Computed values

## reaction Pt(MeCp)(CH3)3* → Pt(MeCp)(CH3)2* + CH3* on Si-terminated PtSi(011) (axes b < a < c)
optB88-vdW//rev-vdW-DF2 results
remark: this method puts whole depositions too far uphill
reaction energy (each species adsorbed separately): -2.82 eV

## clean molybdenum (110) surface, reaction Mo(C6H6)2 → C12H11Mo* + H* (by C-H scission) at a full inhibitor layer of acetic acid (bound by AcOH → C2H3O* + O* + ½ H2; 3.9 per nm²), less one molecule per cell,, A = 1.54 nm² per cell
optB88-vdW//r²SCAN+rVV10 results
remark: not checked against measurements; a spectator ligand has slipped on or left its metal; a structure isn't fully relaxed; the inhibitors move aside, over an unknown barrier
reaction energy (from the separated reactants to the adsorbed products): -1.61 eV

## surface reaction CH₃CH₂CH₃* → CH₃CH₂CH₂* + H* on the Si-terminated IrSi(011) surface (axes b < a < c)
r²SCAN+rVV10//rev-vdW-DF2 results
remark: not checked against measurements
reaction energy (each species adsorbed separately): -0.68 eV

## amorphous SiO₂ with a methylated surface, used as a model of SiOCH, having 2.8 Si-CH₃ and 1.4 OH per square nanometer, reaction O-H* + Hf(NMe2)4 → O-Hf(NMe2)3* + HNMe2 (Hf(NMe2)4 = tetrakis(dimethylamido)hafnium) at a full inhibitor layer of acetic acid (bound by AcOH + OH* → C2H3O2* + H2O; 0.7 per nm²), A = 1.45 nm² per cell
optB88-vdW//r²SCAN+rVV10 results
remark: not checked against measurements; one patch of a glass that a learned potential made; the slab may have a lower form
reaction energy (from the separated reactants to the adsorbed products): -1.74 eV
reaction energy (from the separated reactants to the separated products): -0.95 eV